{"formula": "TiMnCuBe3", "sg": "P63mc", "xc": "r²SCAN", "V/N [Å^3/atom]": 10.7}
{"formula": "half-Heusler TiRhSn", "xc": "r²SCAN", "maximum local magnetic moment [Bohr magnetons]": 0.66, "magnetic polarization J [T]": 0.20, "modulus of the electron spin polarization P(E_F) [%]": 84, "energy of the lowest non-ferromagnetic order relative to the ferromagnetic state [meV per magnetic atom]": 32}
{"formula": "Ba2ScOsO6", "sg": "I4/mmm", "xc": "r²SCAN", "maximum local magnetic moment [Bohr magnetons]": 1.21, "magnetic polarization J [T]": 0.00, "energy of the lowest non-ferromagnetic order relative to the ferromagnetic state [meV per magnetic atom]": -158}
{"formula": "SbO2F", "sg": "Pnma", "xc": "r2SCAN+rVV10", "ρ [g/cm3]": 5.86, "energy relative to competing phases [meV/atom]": 34, "E_coh per atom [eV atom⁻¹]": 4.10}